gaseous AlH2, name: aluminium dihydride by G0W0@ωB97X-D3(BJ)//ωB97X-D3(BJ) (remark: not checked against measurements) → vertical ionization energy from occupied level 1 (counted from the HOMO, degenerate levels as one) 8.1 eV, vertical ionization energy from occupied level 2 (counted from the HOMO, degenerate levels as one) 11.2 eV, vertical ionization energy from occupied level 3 (counted from the HOMO, degenerate levels as one) 11.6 eV, vertical ionization energy from occupied level 4 (counted from the HOMO, degenerate levels as one) 13.9 eV, vertical ionization energy from occupied level 5 (counted from the HOMO, degenerate levels as one) 14.6 eV
gaseous Pt(CO)3(NMe3), name: tricarbonyl(trimethylamine)platinum by G0W0@ωB97X-D3(BJ)//ωB97X-D3(BJ) (remark: not checked against measurements) → vertical ionization energy from occupied level 1 (counted from the HOMO, degenerate levels as one) 7.9 eV, vertical ionization energy from occupied level 2 (counted from the HOMO, degenerate levels as one) 8.5 eV, vertical ionization energy from occupied level 3 (counted from the HOMO, degenerate levels as one) 10.1 eV, vertical ionization energy from occupied level 4 (counted from the HOMO, degenerate levels as one) 10.8 eV, vertical ionization energy from occupied level 5 (counted from the HOMO, degenerate levels as one) 13.5 eV, vertical ionization energy from occupied level 6 (counted from the HOMO, degenerate levels as one) 13.9 eV
gaseous Cu(acac)(CNMe), name: (acetylacetonato)(methyl isocyanide)copper by G0W0@ωB97X-D3(BJ)//ωB97X-D3(BJ) (remark: not checked against measurements) → vertical ionization energy from occupied level 1 (counted from the HOMO, degenerate levels as one) 7.5 eV, vertical ionization energy from occupied level 2 (counted from the HOMO, degenerate levels as one) 7.8 eV, vertical ionization energy from occupied level 3 (counted from the HOMO, degenerate levels as one) 8.2 eV, vertical ionization energy from occupied level 4 (counted from the HOMO, degenerate levels as one) 8.8 eV, vertical ionization energy from occupied level 5 (counted from the HOMO, degenerate levels as one) 9.0 eV, vertical ionization energy from occupied level 6 (counted from the HOMO, degenerate levels as one) 9.8 eV
gaseous GaMe2(GeH3), name: (germyl)dimethylgallium by G0W0@ωB97X-D3(BJ)//ωB97X-D3(BJ) → vertical ionization energy from occupied level 1 (counted from the HOMO, degenerate levels as one) 9.2 eV